First-principles data

Q: What does r²SCAN give for rhombohedral ScZr2B2N2 in R-3m (spin-orbit: if heavy)?
A: The resistivity at 300 K of a square wire 8 nm wide in r2SCAN, with any correction for spin-orbit coupling is 27.2 μΩ cm.

Task: estimate the r²SCAN result for orthorhombic Sc2SiSe in Cmcm (spin-orbit: if heavy).
Answer: resistivity at 300 K of a square wire 8 nm wide in r2SCAN, with any correction for spin-orbit coupling 33.1 μΩ cm

Q: What does r²SCAN give for cubic NiGaSi in F-43m (spin-orbit: if heavy)?
A: The resistivity at 300 K of a square wire 8 nm wide in r2SCAN, with any correction for spin-orbit coupling is 16.2 μΩ cm.

Q: What does r²SCAN give for Ti2GeSi3 in C2 (spin-orbit: if heavy)?
A: The resistivity at 300 K of a square wire 8 nm wide in r2SCAN, with any correction for spin-orbit coupling is 23.9 μΩ cm.

Q: What does r²SCAN give for orthorhombic Ti2AlGe3 in Amm2 (spin-orbit: if heavy)?
A: The resistivity at 300 K of a square wire 8 nm wide in r2SCAN, with any correction for spin-orbit coupling is 30.0 μΩ cm.

Task: estimate the r²SCAN result for ZrBeGe in P63/mmc (spin-orbit: if heavy).
Answer: resistivity at 300 K of a square wire 8 nm wide in r2SCAN, with any correction for spin-orbit coupling 67.9 μΩ cm

Q: What does r²SCAN give for tetragonal Zr4In2N in I4_1/amd?
A: The resistivity at 300 K of a square wire 8 nm wide in r2SCAN, with any correction for spin-orbit coupling is 139.7 μΩ cm, the Drude lifetime of the electrons at 300 K in r2SCAN, with any correction for spin-orbit coupling is 10.9 fs, the phonon-limited resistivity at 77 K by Ziman's formula is 22.79 μΩ cm, the plasma energy in r2SCAN, with any correction for spin-orbit coupling is 1.91 eV, the rise of the phonon-limited resistivity with temperature at 300 K in r2SCAN, with any correction for spin-orbit coupling is 0.358 % per K and the ratio of the highest to the lowest resistivity by direction in r2SCAN, with any correction for spin-orbit coupling is 1.14.

Q: What does r²SCAN give for cubic ordered FeGe0.25Si0.75 in Im-3m (spin-orbit: if heavy)?
A: The resistivity at 300 K of a square wire 8 nm wide in r2SCAN, with any correction for spin-orbit coupling is 54.1 μΩ cm.

Task: estimate the r²SCAN result for tetragonal TiMoSi4 in P4/mmm (spin-orbit: if heavy).
Answer: resistivity at 300 K of a square wire 8 nm wide in r2SCAN, with any correction for spin-orbit coupling 34.1 μΩ cm

Task: estimate the r²SCAN result for B19 Mg0.5Cd0.5 (spin-orbit: if heavy).
Answer: resistivity at 300 K of a square wire 8 nm wide in r2SCAN, with any correction for spin-orbit coupling 14.7 μΩ cm

Task: estimate the r²SCAN result for cubic Rh3In3Ge4 in Im-3m (spin-orbit: if heavy).
Answer: resistivity at 300 K of a square wire 8 nm wide in r2SCAN, with any correction for spin-orbit coupling 62.0 μΩ cm

Task: estimate the r²SCAN result for gamma-MoC in P-6m2 (spin-orbit: if heavy).
Answer: resistivity at 300 K of a square wire 8 nm wide in r2SCAN, with any correction for spin-orbit coupling 22.5 μΩ cm